Si: the Si(001) surface with 2 N and 2 H added, structure 2206ae was studied in PBEsol, where its energy from the start equals -0.38 eV.